Simulation summary

According to r2SCAN+rVV10, CuAu(101) on TeO2(101) (paratellurite structure) (remark: this method failed a lab check: a work of adhesion's change between two substrates) has an ideal work of separation of 0.680 J/m^2, a min(W$_{sep}$, 2γ_metal) of 0.680 J/m^2 and a contact angle of 121 degrees.
At the r2SCAN+rVV10 with HSE06 band edges level, cubic CdTe(110)/cubic InSb(110) shows a valence band offset ΔE$_v$ (positive if lower in the substrate) of -0.737 eV. Measurements on the interface of InSb with CdTe find a valence band offset of 0.87 eV (InSb's edge is the higher).
At the r²SCAN level, Sr$_2$PbTiO$_6$ (strontium lead titanium oxide) (P2$_1$/c) shows an average volume per atom of 13 Å3/atom.
At the r2SCAN+rVV10 level, the Ni(111)/ZrO2-ended cubic perovskite-type BaZrO$_3$(001) interface (remark: this method failed a lab check: a work of adhesion's change between two substrates) shows an ideal work of separation of 1.56 J/m^2, a min(W$_{sep}$, 2γ_metal) of 1.56 J/m^2 and a contact angle of 112 degrees.
According to HSE06 + SOC, a Ge$_{0.71875}$Si$_{0.28125}$/Si heterostructure, coherently strained to (001)-oriented Si$_{0.71875}$Ge$_{0.28125}$ has a conduction band offset ΔE$_c$ (positive if lower in the first layer) of -0.436 eV, a valence band offset ΔE$_v$ (positive if lower in the second layer) of 0.611 eV, a theoretical band gap E$_g$ of the first layer of 0.765 eV and a theoretical band gap E$_g$ of the second layer of 0.940 eV.
According to r2SCAN+rVV10, trigonal BaMg$_2$Bi$_2$(0001) covered by rhombohedral KDyS$_2$(0001) has an ideal work of separation of 0.224 J/m^2, a shortest film–substrate distance of 3.42 Å and a dipole-induced potential shift at the interface of -1.12 eV.
According to r²SCAN, HfO$_2$ covered by FePt (remark: a learned potential made the glass; this method failed a lab check: effective work function on HfO₂) has a WF_eff of 4.74 eV.
At the r²SCAN level, Hf$_4$Ni$_2$O (hafnium nickel oxide) (Fd$\bar{3}$m) shows a formation energy per atom of -1.1 eV per atom.
According to r2SCAN+rVV10, P63/mmc MnAs(10-10) on Fm-3m NaCl(100) (remark: this method failed a lab check: work of separation) has an ideal work of separation of 0.210 J/m^2.
According to r2SCAN+rVV10, antifluorite Na$_2$Te(110) covered by cubic SrF$_2$(111), lattice match 2 has an ideal work of separation of 0.369 J/m^2, a shortest film–substrate distance of 2.24 Å and a dipole-induced potential shift at the interface of -0.724 eV.
At the HSE06 + SOC level, an In$_{0.5}$Al$_{0.1875}$Ga$_{0.3125}$As/InP heterostructure, coherently strained to (001)-oriented InP shows a conduction band offset ΔE$_c$ (positive if lower in the first layer) of 0.111 eV, a valence band offset ΔE$_v$ (positive if lower in the second layer) of 0.343 eV, a theoretical band gap E$_g$ of the first layer of 0.931 eV and a theoretical band gap E$_g$ of the second layer of 1.38 eV.
According to r2SCAN+rVV10, cubic GaN(100) covered by cubic TiW(100) [bcc (100)], lattice match 2 (remark: this method failed a lab check: work of separation) has an ideal work of separation of 5.82 J/m^2.
At the r²SCAN level, ZrGe$_3$ (zirconium germanide) (Cmcm) shows a modulus of elasticity in shear of 73 GPa and an elastic modulus (E) of 179 GPa.
According to r2SCAN+rVV10, cubic AlSb(110) covered by cubic Laves phase PrPt$_2$(110) (remark: this method failed a lab check: work of separation) has an ideal work of separation of 2.02 J/m^2.
At the r²SCAN level, ordered In$_{0.5}$Al$_{0.5}$N (Pna2$_1$) shows a modulus of elasticity in shear of 90 GPa and an elastic modulus (E) of 230 GPa.
At the r²SCAN level, ScZrTiOs3 (P63mc) shows an average volume per atom of 17 Å3/atom.